Computed values

According to transition-state theory on rev-vdW-DF2//r2SCAN+rVV10 (no better than guessing on published processes), the initial uptake of tetrakis(dimethylamido)hafnium after the inhibitor butanal (100 Pa; a full layer wherever it stays) on bare W(110) surface against a hydroxylated ZrO2(-111) surface of the monoclinic phase, with 4.5 bridging OH per nm² (P_prec = 10 Pa) (remark: this method missed its lab check on sticking probabilities; first steps on ideal surfaces, not a film's selectivity; this approach missed its lab check on selectivity; uptake on W(110) may be too high; uptake on ZrO2 is rough) has a base-10 logarithm of the uptake rate on W(110) relative to ZrO2 at 150 °C of -19.7, a base-10 logarithm of the uptake rate on W(110) relative to ZrO2 at 250 °C of -18.0 and a base-10 logarithm of the uptake rate on W(110) relative to ZrO2 at 350 °C of -16.8.